DFT results

1. amorphous In-Ga oxide (In:Ga = 3:1), Ga atom (bonded to 4 O; 3.21 Å from the defect) at interstitial H (charge -1; as H on metal; nearest metals Ga at 1.5 Å, Ga at 3.0 Å, In at 3.0 Å, Ga at 3.1 Å and Ga at 3.2 Å): r²SCAN (remark: such values missed their lab check; a learned potential made the glass; usually not the lowest form at this charge) gallium-71 quadrupolar coupling C_Q 19.0 MHz, η<sub>Q</sub> 0.64
2. bare W(110) substrate, ordered monolayer of the amine C4H11N (R-NH2 → RNH2*, R = butyl), 2-molecule cell, 4.04 molecules/nm²: rev-vdW-DF2 number of tail bonds in the gauche conformation 0 per cell, number of adsorbate–surface bonds averaged over the molecules 1 per molecule, mean molecule–substrate nitrogen–tungsten bond distance 2.31 angstrom
3. otherwise bare GaN(11-20), reaction NH3(g) + C2H5* → NH2* + C2H6(g) (exchange with a surface group; the molecule's H atom bonds to the surface group's C atom, and the rest of the molecule stays on the surface) at a surface Ga atom, adjacent N-H group, surface supercell of 1.14 nm²: HSE06-D3(BJ)//r2SCAN+rVV10 (remark: not checked against measurements) energy of adsorption before reaction, with negative values for bound states -1.46 eV, reaction energy from separated reactants to separated products -0.44 eV, reaction energy to the adsorbed product state, referenced to the separated reactants, before desorption -0.87 eV, E<sub>des</sub> of the gaseous product 0.43 eV
4. the gas-phase dissociative electron attachment e⁻ + CuCl(SMe2) → Cu(SMe2) + Cl⁻: CCSD(T)//ωB97X-D3(BJ) (remark: not checked against measurements) reaction threshold energy from thermochemistry at 0 K 1.55 eV
5. hydroxylated m-ZrO<sub>2</sub>(-111) with 4.5 bridging OH/nm², HfCl4 adsorbed on a full inhibitor layer of trimethoxy(propyl)silane (bound by Si(nPr)(OMe)3 + H* → SiC5H13O2* + CH4O; 2.3 per nm²), lateral cell area: 1.33 nm²: rev-vdW-DF2//r2SCAN+rVV10 (remark: not checked against measurements; includes a rearrangement of the surface) molecular E<sub>ads</sub>, negative for exothermic adsorption -0.32 eV
6. isolated system of one neutral barium atom and one neutral lanthanum atom, lowest-energy state found, with respect to the isolated atoms: scalar-relativistic MP2 (remark: not checked against measurements) interaction energy at a separation of 0.9 Å 520.4 eV, interaction energy at a separation of 1 Å 348.9 eV, interaction energy at a separation of 1.1 Å 243.7 eV, interaction energy at a separation of 1.2 Å 174.1 eV, interaction energy at a separation of 1.3 Å 125.8 eV, interaction energy at a separation of 1.4 Å 90.71 eV
7. bare a-InGaZnO<sub>4</sub>, C atom (in C10H30N5Ta; bonded to 3 H and N; one of 10 alike) of reacted Ta(NMe2)5 (split into C8H24N4Ta (on Ga and O) and C2H6N (on Ga)), adsorbate coverage of 0.86 per nm²: r2SCAN ΔSCF on r2SCAN+rVV10 geometries (remark: not checked against measurements; one small patch, and a learned potential made the glass; other products may be lower) core-level C 1s binding-energy shift (relative to C bonded to 3 H and N in gaseous Ta(NMe2)5) 0.58 eV, initial-state part of the C 1s shift (relative to C bonded to 3 H and N in gaseous Ta(NMe2)5) 1.62 eV, final-state (screening) part of the C 1s shift (relative to C bonded to 3 H and N in gaseous Ta(NMe2)5) -1.04 eV
8. bare C54 TiSi<sub>2</sub>(001) surface, inhibitor layer of bis(dimethylamino)dimethylsilane (bound by SiMe2(NMe2)2 → SiC4H12N* + C2H6N*), surface cell area 1.57 nm², 0.6 molecules nm⁻²: r2SCAN+rVV10 (remark: the slab has a lower form) projected vdW area of the molecules per unit surface area, overlaps counted once 0.41, maximum pinhole diameter 7.0 angstrom, average height of each molecule's highest atom above the surface 4.3 angstrom
9. Y<sub>3</sub>Cu<sub>4</sub>Sn<sub>4</sub> intermetallic in Immm, #71, r2SCAN-relaxed structure, a < b < c: HSE06 + Boltzmann transport with a constant mean free path (remark: not checked against measurements) transverse orbital magnetoresistance Δρ/ρ at Bλ = 100 T nm (averaged over three axes) 1.6 %, transverse orbital magnetoresistance Δρ/ρ at Bλ = 1000 T nm (averaged over three axes) 40 %, three-axis-averaged longitudinal orbital magnetoresistance at Bλ = 100 T·nm 0.48 %, three-axis-averaged longitudinal orbital magnetoresistance at Bλ = 1000 T·nm 9.4 %
10. wurtzite Al<sub>0.75</sub>Sc<sub>0.25</sub>N with 16.7% Ga on the cation sublattice, (0001) film biaxially strained by -1%, one Al<sub>28</sub>Sc<sub>12</sub>Ga<sub>8</sub>N<sub>48</sub> SQS, P reversal in 48 f.u., lowest path found, path unconstrained: r2SCAN+rVV10 (remark: not checked against measurements) ferroelectric switching barrier 88.7 meV per formula unit
11. gas-phase reaction CoBr2 + H2 → CoHBr + HBr: transition-state theory on ωB97M(2)//PBE0-D3(BJ) (remark: not checked against measurements; the saddle lies below the separated products; oxidative addition wasn't searched) log10(k′/s⁻¹), with k′ the pseudo-first-order rate constant at 100 Pa co-reactant and 200 °C -10.2, log10(k′/s⁻¹), with k′ the pseudo-first-order rate constant at 100 Pa co-reactant and 300 °C -7.4, log10(k′/s⁻¹), with k′ the pseudo-first-order rate constant at 100 Pa co-reactant and 400 °C -5.4
12. amorphous In-Ga-Zn-O (In:Ga:Zn = 2:1:2), Zn atom (bonded to 4 O; 3.02 Å from the defect) at an O vacancy holding two H (charge 0; as two H on metals; the missing O was bonded to 2 In and 2 Zn; nearest metals In at 2.2 Å, In at 2.2 Å, Zn at 2.6 Å, Zn at 3.1 Å and In at 3.7 Å): HSE06 on r2SCAN geometries (remark: such values missed their lab check; a learned potential made the glass) nuclear quadrupole coupling constant C_Q of ⁶⁷Zn -23.5 MHz
13. (In, Nb)-codoped t-ZrO<sub>2</sub> (P42/nmc) with dopants on 6.25% and 6.25% of cation sites, respectively, 0 GPa, Zr<sub>28</sub>In<sub>2</sub>Nb<sub>2</sub>O<sub>64</sub> quasirandom supercell, single configuration: PBEsol (remark: the same calculation in r2SCAN+rVV10 missed its lab check) total energy difference with respect to the polar Pca2_1 polymorph 27.8 meV per formula unit
14. hydroxylated (-111) surface of monoclinic HfO<sub>2</sub> with 2.3 terminal and 2.3 bridging OH groups per nm², O atom (in CH3O3S; bonded to S; accepting an H bond from O) of the adsorbed product of the step OH* + MeSO3H → O3SMe* + H2O, adsorbate coverage of 0.76 per nm²: HSE06 ΔSCF on r2SCAN+rVV10 geometries (remark: not checked against measurements; the product may have lower forms) O 1s binding energy shift relative to O bonded to S in gas-phase methanesulfonic acid -1.10 eV
15. SiFI adsorbed at the (011) face of PtSi with Si termination (axis convention b < a < c): r2SCAN+rVV10//rev-vdW-DF2 (remark: the same calculation in rev-vdW-DF2 missed its lab check) energy of formation from HF(g), SiH<sub>4</sub>(g), HI(g) and H<sub>2</sub>(g) -2.72 eV
16. initially bare C-type (bixbyite) Y<sub>2</sub>O<sub>3</sub>(111) after HF adsorption to a surface coverage of 3.1 per square nanometer, removal of one surface atom as YF3(g), lateral cell area of 1.94 nm²: rev-vdW-DF2//r2SCAN+rVV10 (remark: not checked against measurements; an upper bound) lowest removal energy found among the sites, with any ligands supplied by the surface 6.49 eV
17. NH<sub>3</sub>-mediated Si–Ge bond hydrolysis in SiH<sub>2</sub>(GeH<sub>3</sub>)–GeH<sub>3</sub> (SiGe cluster model) in water, 1 M etchant, +3 explicit H2O, direct reaction, no adduct formed: r2SCAN-D4/SMD//B3LYP-D4 (remark: this method missed its lab check; ωB97M-V's barriers for Ge and SiGe are far above those from measured etch rates) ΔG‡(25 °C, largest rise from reactants or any earlier minimum) 71.6 kJ mol⁻¹, log10 of the pseudo-first-order Eyring rate constant per bond in s⁻¹ at 25 °C and 1 mol/L etchant 0.3
18. aqueous [Cd(HO2)3(H2O)2]⁻, distorted trigonal bipyramidal, singlet, ligand bound by 3 O, protonated at O ×3; ligand, in any protonation state: peroxide: ωB97M-V/SMD//B3LYP-D4 with no outer waters highest occupied MO energy -8.752 eV, LUMO energy (may be a diffuse state) 0.772 eV, continuum-model energy of solvation -330.6 kJ mol⁻¹, dipole moment in the center-of-mass frame 8.57 D
19. Ir in Fm-3m, #225, relaxed shear on the (111) plane in the [11-2] direction at a fixed hydrostatic pressure of −2 GPa, stress and strain measured from equilibrium at that pressure: r²SCAN minimum phonon frequency over q-points commensurate with a small supercell at a shear strain of 7% (excluding acoustic modes at Γ, imaginary given as negative) 2.23 THz, minimum phonon frequency over q-points commensurate with a small supercell at a shear strain of 10.5% (excluding acoustic modes at Γ, imaginary given as negative) 0.81 THz
20. amorphous In-Ga-Zn-O (In:Ga:Zn = 1:1:4), O atom (bonded to 2 Ga and 1 Zn at 1.86 to 1.89 Å), undefected host, quenched structure no. 3: r²SCAN (remark: such values missed their lab check; a learned potential made the glass) ¹⁷O QCC (C_Q) 5.49 MHz, η<sub>Q</sub> 0.18
21. amorphous In-Ga-Zn-O (In:Ga:Zn = 3:1:2), O atom (neighbours Zn at 1.90 Å (which has 4 O), Zn at 2.03 Å (5 O), In at 2.19 Å (5 O), In at 2.29 Å (5 O)), defect-free, melt-quenched sample 1, broadened by 1 eV, energy scale aligned to the experimental peak of ZnO: r2SCAN with a full core hole (remark: such values missed their lab check; a learned potential made the glass) E<sub>onset</sub> (O K-edge, σ = 0.25 Mb) 531.54 eV, normalized first moment of the O K-edge XAS spectrum over 528–548 eV 538.50 eV, photon energy of the 1st of 3 absorption maxima at the oxygen K edge 533.2 eV, O K-edge XAS peak position (peak 2 of 3) 538.4 eV, energy of the 3rd of 3 absorption maxima at the oxygen K edge 546.8 eV
22. hydrogen-passivated silicon (001) surface with 2×1 periodicity, reaction SiHCl3(g) + H* → SiHCl2* + HCl(g) (exchange with a surface group; the two bonds swap partners) at a surface Ge atom next to Si, 2.36 nm² slab cell: HSE06-D3(BJ)//r2SCAN+rVV10 (remark: not checked against measurements) energy of adsorption before reaction, with negative values for bound states -0.40 eV, reaction energy from separated reactants to separated products 0.22 eV, reaction energy to the adsorbed product state, referenced to the separated reactants, before desorption 0.03 eV, E<sub>des</sub> of the gaseous product 0.19 eV
23. GaAs:Ge (F-43m, N_Ge = 8.1×10²⁰ cm⁻³, 3.7% of Ga sites), periodic charge-neutral doping, pristine r2SCAN lattice constants, SOC not included: LAK on r2SCAN geometries (remark: not checked against measurements; its carriers are neither clearly free nor bound; the conduction band edge is ill-defined) energy shift on doping of the lowest component of the split conduction band minimum -0.418 eV, spectral weight of the lowest level of the split conduction band edge 37 %, conduction band edge shift ΔE<sub>c</sub> on doping (second-lowest split level) 0.097 eV, spectral weight of the second-lowest level formed by splitting of the conduction band edge E<sub>c</sub> 62 %
24. one Mo atom on free-standing pristine monolayer 1H-NbS2, where it lands: rev-vdW-DF2 (remark: the spin state depends on the k-mesh) atomic moment of molybdenum by Hirshfeld analysis 0.10 Bohr magnetons, total magnetization 0.75 Bohr magnetons
25. a-Si<sub>3</sub>N<sub>4</sub> with 4.3 NH<sub>2</sub>/nm² and 4.3 NH/nm², reaction NH2* + BuSH → SBu* + NH3 (BuSH = butanethiol), lateral cell area: 1.16 nm²: r2SCAN+rVV10 (remark: its edge-sharing tetrahedra may be unusually reactive; one patch of a glass that a learned potential made; the slab has a lower form) interatomic distance across the newly formed Si–S bond in the relaxed product 2.16 angstrom
26. reaction Ta(N(CH3)2)4(NH2)* → Ta(N(CH3)2)4(NH)* + H* on N-terminated ε-TaN(10-11): harmonic transition-state theory on RPBE//rev-vdW-DF2 200 °C forward rate constant, log10(k/s⁻¹) 7.2, 300 °C forward rate constant, log10(k/s⁻¹) 8.2, 400 °C forward rate constant, log10(k/s⁻¹) 8.9, lg(k<sub>rev</sub>/s⁻¹) at 300 °C, site-normalised, unit coverages -5.2
27. gas-phase reaction SrCp2 + HF → SrCpF + CpH: PBE0-D3(BJ) (remark: not checked against measurements; the saddle lies below the separated products; the reactants first form a complex; the barrier from the reactants' complex may be much higher) apparent enthalpy barrier of the single step at 298 K, relative to infinitely separated reactants -42.9 kJ mol⁻¹, entropic term ΔS‡ of the one-step barrier at 298 K and 1 bar, measured from separated reactants -131 J/(mol K)
28. Si<sub>2</sub> on Ni-terminated delta-Ni<sub>2</sub>Si(100) (axes b < a < c): r2SCAN+rVV10//rev-vdW-DF2 (remark: the same calculation in rev-vdW-DF2 missed its lab check) formation energy ΔE<sub>f</sub> with respect to gaseous SiH<sub>4</sub> and H<sub>2</sub> -1.53 eV
29. gas-phase dissociation SiMe2(NEtMe)⁺ → SiMe(NEtMe) + CH3⁺: ωB97M-V//ωB97X-D3(BJ) (remark: not checked against measurements) fragmentation energy at 0 K 6.44 eV
30. bilayer of α-In2Se3-type In2S3 (fourfold side down) in AbBcA BcCaB stacking, sites labeled bottom to top, uppercase for anions and lowercase for cations: HSE06 on r2SCAN+rVV10 geometries (remark: not checked against measurements; a layer's own planes slip at some shifts, so it may keep its form only by symmetry) calculated energy gap 0.42 eV
31. amorphous In-Ga-Zn-O (In:Ga:Zn = 4:2:3), O atom (bonded to 1 In and 1 Ga; to 1 In, 1 Ga and 1 Zn without the defect; 2.29 Å from the defect) at an O vacancy (charge +2; the missing O was bonded to 2 In, 1 Ga and 1 Zn; nearest metals In at 2.0 Å, Zn at 2.3 Å, Ga at 2.3 Å, In at 2.7 Å and In at 3.4 Å): HSE06 on r2SCAN geometries (remark: such values missed their lab check; a learned potential made the glass; the structure isn't a minimum in HSE06) ¹⁷O QCC (C_Q) 6.14 MHz
32. clean ruthenium (0001) surface, reaction Ru(EtCp)(dmpd) → C14H19Ru* + H* (by C-H scission; Ru(EtCp)(dmpd) = (2,4-dimethylpentadienyl)(ethylcyclopentadienyl)ruthenium) at a full inhibitor layer of butylphosphonic acid (bound by BuPO3H2 → PC4H10O3* + ½ H2; 5.7 per nm²), less one molecule per cell,, lateral cell area: 1.57 nm²: optB88-vdW//r2SCAN+rVV10 (remark: not checked against measurements; a product has no bond to the surface, and might desorb; the reference layer relaxed to a lower form) reaction energy from the separated reactants to the adsorbed products 0.34 eV